Calculated properties

Q: What does r2SCAN give for an O atom (neighbours Ga at 1.80 Å (which has 2 O), Ga at 1.87 Å (4 O), In at 2.24 Å (6 O); 2.74 Å from the defect) at an O vacancy holding one H (charge 0; as H on metal; the missing O was bonded to 2 In and 1 Ga; nearest metals Ga at 1.7 Å, In at 2.0 Å, In at 2.4 Å, Ga at 3.3 Å and Zn at 3.4 Å) in amorphous phase of InGaZnO4 (3 K/ps quench) (remark: a learned potential made the glass; it may ionize in a larger cell; this form is never the stable one in HSE06)?
A: The spin-up minus spin-down s-electron count in the atomic PAW sphere is 0.002 electrons and the p-projected spin density integrated over the atomic PAW sphere is 0.055 electrons.